Computed values

[PBEsol on HSE06 geometries] 4H-SiC, substitutional Os impurity at the Si site, 4H polytype, charge +1, spin 1/2, on the quasi-cubic site of Si, about Cs symmetry, nucleus: Si with 4 C at 1.87 to 1.91 Å, 3.11 Å from the atom with the most spin, mean of 4 alike: net spin on the atom (in its Voronoi cell) = 0.019 electrons